DFT results

r²SCAN predicts that a (11-20)-oriented surface of AlInSc4 in P-6m2 (7.4 Å slab) has a surface energy per unit area of 1.29 J/m².

GGA-PBEsol predicts that a (10-11)-oriented surface of Sn4PdIr2 in R-3m (10.8 Å slab) has a surface energy per unit area of 1.06 J/m².

LDA predicts that the (001) surface of Y3Sc2 in C2/c (4.1 Å film) (remark: doubtful: it includes the strain energy of another functional's geometry) has a surface energy per unit area of 1.38 J/m².

r2SCAN+D3(BJ)-ATM gives a (001)-oriented surface of BiPdCuSe3 in P212121 (20.0 Å slab) a surface energy per unit area of 0.39 J/m².

r²SCAN gives the (001) surface of Rh2Pt5 in C2/m (12.2 Å film) a surface energy per unit area of 2.22 J/m².

EAM (force field) gives a (101)-oriented surface of Cu2NiTi in P4/nmm (8.8 Å slab) a surface energy per unit area of 1.75 J/m².

HSE gives the (110) surface of ScAu in Pm-3m (14.2 Å film) (remark: doubtful: it includes the strain energy of another functional's geometry) a surface energy per unit area of 1.22 J/m².

GGA-PBEsol gives a (100)-oriented surface of Co2CaBP in I4mm (3.6 Å slab) a surface energy per unit area of 2.13 J/m².

r2SCAN+rVV10 predicts that a (010)-oriented surface of Na3Fr2Br5 in C2/m (9.3 Å slab) has a surface energy per unit area of 0.28 J/m².

HSEsol gives a (10-10)-oriented surface of IrNaS2 in P-3m1 (15.7 Å slab) (remark: doubtful: it includes the strain energy of another functional's geometry) a surface energy per unit area of 1.03 J/m².

GGA-PBEsol predicts that a (100)-oriented surface of AlLa3O in Cmcm (3.8 Å slab) has a surface energy per unit area of 0.88 J/m².

HSE gives a (100)-oriented surface of PtCo2 in Pnma (5.1 Å slab) (remark: doubtful: it includes the strain energy of another functional's geometry) a surface energy per unit area of 1.93 J/m².

LDA gives a (11-20)-oriented surface of AlCoIr2 in P3m1 (5.4 Å slab) (remark: doubtful: it includes the strain energy of another functional's geometry) a surface energy per unit area of 3.13 J/m².

MACE-MPA-0 (machine-learned potential) predicts that a (001)-oriented surface of ZrF4 in P21/c (7.7 Å slab) has a surface energy per unit area of 0.37 J/m².

r2SCAN+SOC predicts that the (110) surface of Mg2Au3Bi in P4/mmm (4.7 Å film) (remark: doubtful: it includes the strain energy of another functional's geometry) has a surface energy per unit area of 0.66 J/m².

HSE gives a (110)-oriented surface of RhRu4Sc5 in P4/mmm (9.0 Å slab) (remark: doubtful: it includes the strain energy of another functional's geometry) a surface energy per unit area of 2.04 J/m².